With r2SCAN+rVV10, we obtain for a single Ni adatom on free-standing pristine monolayer h-BN under 2% biaxial tensile strain (remark: not checked against measurements) a ΔE‡ for passage through the sheet, relative to the landing site of 4.76 eV.

With r2SCAN with semicore states, we obtain for a Zn atom (bonded to 4 O at 1.92 to 2.15 Å) in amorphous-phase InGaZnO4 (defect-free, quenched sample 1) (remark: such values missed their lab check; a learned potential made the glass; the sign means little, as η is near 1) a C_Q(⁶⁷Zn) of 27.6 MHz.

With PBE0-D3(BJ)/SMD//B3LYP-D4, we obtain for the oxidative attack of CH3C(O)OOH on the Ge–H bond of the SiGe model cluster GeH(SiH3)F-H in aqueous solution (3 further explicit waters, etchant at 1 mol/L, an alternative to the lowest path found, one-step oxidation) (remark: this method missed its lab check; ωB97M-V's barriers for Ge and SiGe are far above those from measured etch rates) a free energy of activation ΔG_act (25 °C, max. rise from reactants or any prior minimum) of 102.9 kJ mol⁻¹.

Calculations on Co(CH3C(O)CHC(CH2)O) adsorbed on Si-terminated CoSi2(111) with rev-vdW-DF2 yield a d(Co_ads–Si_surf), shortest of 2.27 Å, a nearest-neighbour distance from adsorbate Co to surface Co of 2.54 Å, a d(C_ads–Si_surf), shortest of 1.98 Å, a d(O_ads–Si_surf), shortest of 1.77 Å, a d(O_ads–Co_surf), shortest of 2.21 Å and a longest C-C bond length in the adsorbate of 1.51 Å.

With DD-r2SCAN, we obtain for an interstitial F atom (F_i) in monoclinic hafnium dioxide (net spin 2 μB at charge +1 and 1 μB at charge 0, in a metastable form at charge 0) (remark: the same atoms are lower as another defect; such values missed their lab check) an energy of the effective phonon mode at charge +1, 1D configuration coordinate for the +1/0 transition of 28 meV, a relaxation energy in charge state 0, from the equilibrium geometry of charge state +1 of 1.64 eV, a Huang-Rhys parameter for charge state 0, from the relaxed geometry of charge state +1 of 49, an energy of the effective phonon mode at charge 0, 1D configuration coordinate for the +1/0 transition of 30 meV and a PL FWHM (0 K, electron capture, initial charge +1) of 0.58 eV.

Calculations on perovskite SrTiO3 with 1 Ba for Sr in 4 formula units ((001) film clamped to the lattice of SrVO3, space group Cmm2, pseudocubic axes a ≤ b) with LDA (remark: not checked against measurements; for one orientation of the dopants; omits the quantum motion that keeps real SrTiO3 non-polar; includes local shifts around the defects) yield a mean Ti polar displacement along the a axis of 0.000 Å, an average polar displacement of Ti along b of 0.000 Å and a site-averaged Ti polar displacement δc of 0.138 Å.

Calculations on the reaction Si-H* + MoOCl4 → Si-Cl* + MoHOCl3 on H/4H-SiC(0001) (one H on every first-layer Si) (0.98 nm² cell) with r2SCAN+rVV10 (remark: this method missed its lab check on barriers; an electron probably moves on adsorption; on the hexagonally stacked one of this polytype's two terraces) yield an activation energy Ea referenced to the adsorbed state of 1.89 eV.

With HSE06 (relaxed in HSE06), we obtain for a substitutional nitrogen impurity (N_O) in amorphous In-Ga-Zn-O of composition In:Ga:Zn = 1:3:2 (at an O site originally bonded to Ga at 1.85 Å, Ga at 1.87 Å, Ga at 1.89 Å) (remark: a learned potential made the glass; not checked against measurements, and a related check on crystals missed; one site in one model) an O-vacancy filling reaction energy vs. ½N2 (q_empty = +2, q_filled = -1, EF at CBM, favorable below zero) of -1.08 eV.

Calculations on the reaction Ru(EtCp)(dmpd) → C14H19Ru* + H* (by C-H scission; Ru(EtCp)(dmpd) = (2,4-dimethylpentadienyl)(ethylcyclopentadienyl)ruthenium) at a full inhibitor layer of (dimethylamino)trimethylsilane (bound by SiMe3(NMe2) → SiC5H14N* + ½ H2; 1.9 per nm²), less one molecule per cell, on bare ruthenium(0001) (1.57 nm² cell) with optB88-vdW//r2SCAN+rVV10 (remark: not checked against measurements) yield a reaction energy with the products still adsorbed, referenced to the separated reactants of -1.97 eV.

With one-shot HSE06 on r2SCAN+rVV10 orbitals and geometries, we obtain for a free-standing (001) slab of polar orthorhombic (Pca21) ZrO2 with 6 cation layers (polar axis c, 1×2 cell, with 2 × (OH⁻ added on the positive face and H⁺ added on the negative face), doped with 1 Al for Zr and 1 interstitial H per 53 Å² cell, dopants in the outermost cation layer at the polarization's negative face) (remark: not checked against measurements) an E_sol (from α-Al2O3 and H2O, releasing m-ZrO2) of -0.762 eV per Al.

Calculations on a neutral H atom interacting with a neutral P atom in vacuum (lowest electronic state found) with scalar-relativistic r2SCAN yield a highest occupied one-electron energy level at an internuclear separation of 0.6 Å of -6.92 eV, a highest occupied one-electron energy level at an internuclear separation of 0.7 Å of -6.77 eV, a highest occupied one-electron energy level at an internuclear separation of 0.8 Å of -6.70 eV, a highest occupied one-electron energy level at an internuclear separation of 0.9 Å of -6.65 eV, a highest occupied one-electron energy level at an internuclear separation of 1 Å of -6.62 eV and a highest occupied one-electron energy level at an internuclear separation of 1.1 Å of -6.60 eV.

Calculations on the gas-phase dissociative ionization e⁻ + RhCp(C2Me2)(CO) → Rh(C2Me2)(CO) + Cp⁺ + 2 e⁻ (C2Me2: 2-butyne) with PBE0-D3(BJ)//ωB97X-D3(BJ) (remark: not checked against measurements) yield a thermochemical threshold Eth(0 K) of 11.57 eV.

With r2SCAN+rVV10, we obtain for the etch step (*O)3Si(CH3) + HCl(g) → (*O)2SiCl(CH3) + *OH (HCl breaking the Si-O back bond) on a-SiO2 with 4.1 Si-CH3 groups/nm² (at the Si that starts bonded to O at 1.62, O at 1.64, O at 1.67 and C at 1.85 Å, whose 1.62 Å bond breaks, 1.45 nm² cell) (remark: one patch of a glass that a learned potential made; one site of one small amorphous model; the saddle covers only part of the step; charges from the smooth valence density) a net Bader charge on the O atom involved in the reaction at the transition state of -1.46 e, a net Bader charge on the Si atom involved in the reaction at the transition state of 3.00 e, a net Bader charge on the Cl atom involved in the reaction at the transition state of -0.76 e and a net Bader charge on the H atom involved in the reaction at the transition state of 0.66 e.

Calculations on substitutional Sn on the W site in amorphous W4N (mean over sites) with PBEsol on r2SCAN geometries (remark: not checked against measurements; a learned potential made the glass; only 1 site gave a value; sites were chosen for an easy hop of the host's atom) yield an activation barrier for a jump into an adjacent vacant W site of 0.43 eV and a vacancy-hop activation energy relative to W self-diffusion (migration barrier difference minus binding energy) of -1.60 eV.

With harmonic transition-state theory on rev-vdW-DF2, we obtain for the elementary step CH3OH* + Cl* → CH3O* + HCl* on Mo(111) (remark: this method missed its lab check on barriers; freeing the products takes more than this barrier; a lower minimum lies just before the saddle; no saddle was found on the path; a reactant or product has no intact minimum) a 200 °C forward rate constant per site at unit coverages, log10(k/s⁻¹) of 1.1, a 300 °C forward rate constant per site at unit coverages, log10(k/s⁻¹) of 3.5 and a 400 °C forward rate constant per site at unit coverages, log10(k/s⁻¹) of 5.2.

Calculations on the fcc Ir Σ3 [1-10] ATGB with (771)/(113) planes with PBEsol + Landauer transport (remark: the same calculation in r2SCAN missed its lab check) yield a specific resistance of 0.315 fΩ m², a mean probability of electron backscattering into the (771) grain for incidence from that grain of 38.6 %, a mean probability of electron backscattering into the (113) grain for incidence from that grain of 39.4 % and an area-normalised Landauer conductance, G/A of 1.240 ×10¹⁵ S/m².